* rhombohedral ordered In0.8Al0.2P0.2Sb0.8 (space group R3m), using the Ga4AlPSb4 cell parameters: r²SCAN average distance from each atom to its closest neighbor 2.567 Å, mean bond length between the In site and its 4 nearest neighbours 2.622 Å
* tetragonal PbGe2SSeTe (space group I4mm), using the Sn2PbSSeTe cell parameters: r²SCAN average distance from each atom to its closest neighbor 2.654 Å, mean bond length between the Ge site and its 6 nearest neighbours 3.091 Å
* tetragonal Zr2Bi (space group I4/mmm), using the Ti2Bi cell parameters: r²SCAN average distance from each atom to its closest neighbor 2.803 Å, mean distance between the Zr site and its first-shell neighbors 2.995 Å
* PbO2 (space group C2/m), +3% uniaxial strain along [010], other dimensions held: r²SCAN average distance from each atom to its closest neighbor 2.165 Å, min. Pb–1NN distance 2.140 Å, maximum first-shell bond length around lead 2.223 Å
* cubic ZrFeIrIn (space group F-43m), using the TiFeIrIn cell parameters: r²SCAN average distance from each atom to its closest neighbor 2.676 Å, mean bond length between the Zr site and its 8 nearest neighbours 2.676 Å
* tetragonal Li2BaSbP (space group I4mm), using the Li2BaAsP cell parameters: r²SCAN average distance from each atom to its closest neighbor 2.694 Å, mean bond length between the Sb site and its 5 nearest neighbours 2.648 Å
* hexagonal CrRh2 (space group P63/mmc), biaxially strained by +2% in the (11-20) plane, cell otherwise fixed: r²SCAN average distance from each atom to its closest neighbor 2.546 Å, min. Cr–1NN distance 2.546 Å, maximum first-shell bond length around chromium 2.692 Å
* monoclinic ordered AlP0.625Sb0.375 (space group Pm), using the Ga8P5Sb3 cell parameters: r²SCAN average distance from each atom to its closest neighbor 2.416 Å, mean bond length between the Al site and its 4 nearest neighbours 2.476 Å
* orthorhombic Ca2MgPd2 (space group Immm), biaxially strained by +2.4% in the (001) plane, cell otherwise fixed: r²SCAN average distance from each atom to its closest neighbor 2.883 Å, min. Ca–1NN distance 3.117 Å, maximum first-shell bond length around calcium 3.850 Å
* rhombohedral KInO2 (space group R-3m), using the KLuO2 cell parameters: r²SCAN average distance from each atom to its closest neighbor 2.378 Å, mean bond length between the In site and its 6 nearest neighbours 2.249 Å
* cubic HfCu4Au (space group F-43m), using the HfNi4Au cell parameters: r²SCAN average distance from each atom to its closest neighbor 2.521 Å, mean bond length between the Cu site and its 6 nearest neighbours 2.386 Å
* tetragonal Cs2SrSnTe4 (space group I-42m), using the Rb2SrSnTe4 cell parameters: HSE average distance from each atom to its closest neighbor 3.060 Å, mean bond length between the Cs site and its 14 nearest neighbours 4.066 Å
* Mo2ZrN (space group Cmmm), on the lattice of Hf2ZrN: r²SCAN average distance from each atom to its closest neighbor 2.245 Å, mean bond length between the Mo site and its 2 nearest neighbours 2.183 Å
* hexagonal SrAgSb (space group P63mc), using the CaAgSb cell parameters: r²SCAN average distance from each atom to its closest neighbor 2.916 Å, mean bond length between the Sr site and its 14 nearest neighbours 3.427 Å
* SrO3 (space group Aea2), +1.5% shear strain between [100] and [010]: r²SCAN average distance from each atom to its closest neighbor 1.716 Å, min. O–1NN distance 1.450 Å, maximum first-shell bond length around oxygen 1.450 Å
* tetragonal YbPd2Si2 (space group I4/mmm), using the YbNi2Si2 cell parameters: r²SCAN average distance from each atom to its closest neighbor 2.405 Å, mean bond length between the Pd site and its 4 nearest neighbours 2.353 Å
* cubic Cs2SrCdCl6 (space group Fm-3m), biaxially strained by +1.6% in the (110) plane, cell otherwise fixed: r²SCAN average distance from each atom to its closest neighbor 2.909 Å, min. Cs–1NN distance 3.858 Å, maximum first-shell bond length around cesium 3.926 Å
* MgHgO2 (space group Pmmn): r²SCAN (remark: doubtful: two programs disagree under PBEsol) average distance from each atom to its closest neighbor 2.104 Å, length of lattice vector b 4.174 Å, c 7.411 Å, mean bond length between the Hg site and its 6 nearest neighbours 2.567 Å
* rhombohedral Ga2S3 (space group R-3c), using the In2S3 cell parameters: r²SCAN average distance from each atom to its closest neighbor 2.613 Å, mean bond length between the Ga site and its 6 nearest neighbours 2.628 Å
* cubic Ni2AgSb (space group Fm-3m), using the Ni2CuSb cell parameters: r²SCAN average distance from each atom to its closest neighbor 2.565 Å, mean bond length between the Ag site and its 8 nearest neighbours 2.565 Å
* orthorhombic Ta5V (space group Cmmm), biaxially strained by +2.25% in the (010) plane, cell otherwise fixed: r²SCAN average distance from each atom to its closest neighbor 2.800 Å, min. Ta–1NN distance 2.752 Å, maximum first-shell bond length around tantalum 3.454 Å
* tetragonal ZrGeO4 (space group I41md), using the ZrPbO4 cell parameters: HSE average distance from each atom to its closest neighbor 2.009 Å, mean bond length between the Ge site and its 6 nearest neighbours 2.058 Å
* Al3N2P (space group Imm2), +1.6% biaxial strain in the (001) plane, other dimensions held: r²SCAN average distance from each atom to its closest neighbor 1.989 Å, min. Al–1NN distance 1.922 Å, maximum first-shell bond length around aluminum 1.978 Å
* tetragonal Ti2VPt (space group P4/mmm), using the Hf2VPt cell parameters: r²SCAN average distance from each atom to its closest neighbor 2.834 Å, mean bond length between the Ti site and its 14 nearest neighbours 3.031 Å